DFT results

| Compound | Case | Theory | Minimum P-Rh distance [angstrom] | Minimum P-P distance [angstrom] | net atomic charge of the P solute from Bader analysis [e] | GB expansion along the plane normal, referenced to the clean GB [angstrom] |
|---|---|---|---|---|---|---|
| P at the Σ3 (112)[1-10] symmetric tilt grain boundary in fcc Rh | interstitial, 5.65 solute atoms per nm² | DFT-r2SCAN | 2.23 | 2.69 | 0.20 | 0.57 |